| formula | symmetry | method | colour CIELAB (L*) | colour CIELAB (a*) | colour CIELAB (b*) | colour CIELAB (C*) |
|---|---|---|---|---|---|---|
| MnRhRuZr | F-43m | r2SCAN meta-GGA | 78 | 3 | -2 | 3 |
| BaRuAl4 | Pmma | r2SCAN meta-GGA | 72 | 1 | -2 | 2 |
| Pd8Ga2P | P4/mmm | r2SCAN meta-GGA | 84 | -2 | 4 | 5 |
| Au2La3N | Cmcm | r2SCAN meta-GGA | 72 | 1 | 26 | 26 |
| GeScZn | Pnma | r2SCAN meta-GGA | 76 | 0.00 | 1 | 1 |
| BaGePt3Sb | Cmcm | r2SCAN meta-GGA | 74 | 4 | 0.00 | 4 |
| Sr2PtScO6 | Fm-3m | r2SCAN meta-GGA | 41 | 2 | -3 | 4 |
| C2Mo3 | R-3c | r2SCAN meta-GGA | 81 | -1 | 3 | 3 |